First-principles data

Crystal & Case & Functional & Remark & Result \\
\hline
S-covered TiN(100) at a coverage of 1.4 S atoms/nm², starting from the clean surface & reaction H2S(g) → S(surface) + H2(g), 0.71 nm² cell & r2SCAN+rVV10 & not checked against measurements; a rebuilt layer, which a real surface needn't reach & average ΔE of reaction over the coverage range from zero to the present coverage -0.95 eV \\
diamond(100)-(2×1), with one H on each dimer atom, after replacing 7.9 H per nm² by Cl & reaction H(surface) + HCl(g) → Cl(surface) + H2(g), 1.01 nm² cell & RPBE//r2SCAN+rVV10 & r2SCAN+rVV10 missed its lab check on metals & average ΔE of reaction over the coverage range from zero to the present coverage 1.16 eV; average ΔE of reaction over the coverage range from 4.0 per nm² to the present coverage 1.34 eV \\
bromine-modified α-Al₂O₃(11̄02) (0.8 O/nm² of the bare surface replaced, each by 2 Br) & reaction O(surface) + 2 HBr(g) → 2 Br(surface) + H2O(g), 1.22 nm² cell & RPBE//r2SCAN+rVV10 & not checked against measurements & average ΔE of reaction over the coverage range from zero to the present coverage -0.65 eV \\
4H-SiC(0001̄) with a full H monolayer on the surface C atoms, after 6.1 nm⁻² of the H have been replaced by I & reaction H(surface) + 1/2 I2(g) → I(surface) + 1/2 H2(g), 0.98 nm² cell & HSE06//r2SCAN+rVV10 & r2SCAN+rVV10 missed its lab check on metals; on the hexagonally stacked one of this polytype's two terraces & average ΔE of reaction over the coverage range from zero to the present coverage 1.06 eV \\
previously adsorbate-free (110) face of rutile-structure GeO₂ in which 2 fluorine atoms take the place of each of 8.4 oxygen atoms per nm² & reaction O(surface) + F2(g) → 2 F(surface) + 1/2 O2(g), 1.07 nm² cell & HSE06//r2SCAN+rVV10 & not checked against measurements; sensitive to the slab's thickness & average ΔE of reaction over the coverage range from zero to the present coverage -4.00 eV \\
initially bare Al(100), after adsorbing 6.3 S per nm² & reaction H2S(g) → S(surface) + H2(g), 1.27 nm² cell & RPBE//r2SCAN+rVV10 & r2SCAN+rVV10 missed its lab check; a rebuilt layer, which a real surface needn't reach & average ΔE of reaction over the coverage range from zero to the present coverage -1.41 eV \\
initially bare Rh(111), after adsorbing 12.1 O per nm² & reaction 1/2 O2(g) → O(surface), 0.75 nm² cell & rev-vdW-DF2//r2SCAN+rVV10 & r2SCAN+rVV10 missed its lab check; a rebuilt layer, which a real surface needn't reach; r2SCAN+rVV10's magnetism here may be an artefact & average ΔE of reaction over the coverage range from zero to the present coverage -1.64 eV; average ΔE of reaction over the coverage range from 8.0 per nm² to the present coverage -1.13 eV \\
Ge(111), with one H on each top Ge atom, after adsorbing 0.8 O per nm² & reaction 1/2 O2(g) → O(surface), 1.25 nm² cell & RPBE//r2SCAN+rVV10 & r2SCAN+rVV10 missed its lab check on metals & average ΔE of reaction over the coverage range from zero to the present coverage -2.27 eV \\
initially bare MgO(100), after replacing 8.5 O per nm² by S & reaction O(surface) + 1/2 S2(g) → S(surface) + 1/2 O2(g), 1.41 nm² cell & RPBE//r2SCAN+rVV10 & not checked against measurements; a rebuilt layer, which a real surface needn't reach & average ΔE of reaction over the coverage range from zero to the present coverage 2.24 eV \\
initially bare monoclinic WO3(001), after adsorbing 2.8 HF per nm² & reaction HF(g) → HF(surface, split or whole), 1.08 nm² cell & rev-vdW-DF2//r2SCAN+rVV10 & not checked against measurements & average ΔE of reaction over the coverage range from zero to the present coverage -0.84 eV; average ΔE of reaction over the coverage range from 1.8 per nm² to the present coverage -0.78 eV \\
initially unpassivated silicon (111), 2×2 adatom model with rest atoms, after adsorbing 11.7 iodine atoms per nm² & reaction HI(g) → I(surface) + 1/2 H2(g), 1.53 nm² cell & r2SCAN+rVV10 & this method missed its lab check on metals; a rebuilt layer, which a real surface needn't reach & average ΔE of reaction over the coverage range from zero to the present coverage -1.11 eV \\
otherwise bare NiSi(010) slab (Pnma, with b the smallest lattice parameter) carrying 14.2 O adatoms per nm² & reaction H2O(g) → O(surface) + H2(g), 1.13 nm² cell & RPBE//r2SCAN+rVV10 & not checked against measurements; a rebuilt layer, which a real surface needn't reach; the starting surface has a lower form & average ΔE of reaction over the coverage range from zero to the present coverage -1.11 eV \\
initially bare ZrN(100), after adsorbing 9.5 Cl per nm² & reaction 1/2 Cl2(g) → Cl(surface), 0.84 nm² cell & r2SCAN+rVV10 & not checked against measurements & average ΔE of reaction over the coverage range from zero to the present coverage -2.95 eV; average ΔE of reaction over the coverage range from 7.2 per nm² to the present coverage -2.54 eV \\
initially bare rutile SnO2(110), after replacing 4.7 O per nm² by S & reaction O(surface) + 1/2 S2(g) → S(surface) + 1/2 O2(g), 1.29 nm² cell & r2SCAN+rVV10 & not checked against measurements; sensitive to the slab's thickness & average ΔE of reaction over the coverage range from zero to the present coverage 1.13 eV \\
rearranged amorphous SiO₂ with free OH groups after adsorption of 4.1 HCl/nm² & reaction HCl(g) → HCl(surface, split or whole), 1.45 nm² cell & HSE06//r2SCAN+rVV10 & not checked against measurements; a rebuilt layer, which a real surface needn't reach; its edge-sharing tetrahedra may be unusually reactive; one patch of a glass that a learned potential made & average ΔE of reaction over the coverage range from zero to the present coverage -0.79 eV; average ΔE of reaction over the coverage range from 2.8 per nm² to the present coverage -0.18 eV \\
initially bare GaN(10-10), after replacing 2 N by 3 O at 4.1 places per nm² & reaction 2 N(surface) + 3 H2O(g) → 3 O(surface) + 2 NH3(g), 0.99 nm² cell & RPBE//r2SCAN+rVV10 & not checked against measurements & average ΔE of reaction over the coverage range from zero to the present coverage -2.56 eV; average ΔE of reaction over the coverage range from 3.0 per nm² to the present coverage -2.30 eV \\